First-principles data

Ba2Mg2Ga in C2/c; PBEsol (remark: without LO-TO splitting); highest-frequency Γ mode without LO–TO splitting: 224 cm-1
CoCu2Al in C2/m; PET-OMat-S (machine-learned potential) (remark: without LO-TO splitting); highest-frequency Γ mode without LO–TO splitting: 329 cm-1
Ru5Ir4 in I4/mmm; PBEsol (remark: without LO-TO splitting); highest-frequency Γ mode without LO–TO splitting: 239 cm-1
BaRhO6I in P312; PBEsol (remark: without LO-TO splitting); highest-frequency Γ mode without LO–TO splitting: 648 cm-1
HfZrGa2 in I41md; r2SCAN (remark: without LO-TO splitting); highest-frequency Γ mode without LO–TO splitting: 257 cm-1
Rb2VCl3F in Immm; MACE-MPA-0 (machine-learned potential) (remark: not the ground state; without LO-TO splitting); highest-frequency Γ mode without LO–TO splitting: 326 cm-1
Ta4Nb4Mo in I4/mmm; PET-OMAD-S (machine-learned potential) (remark: without LO-TO splitting); highest-frequency Γ mode without LO–TO splitting: 201 cm-1
KInS in Cmcm; PBEsol (remark: without LO-TO splitting); highest-frequency Γ mode without LO–TO splitting: 264 cm-1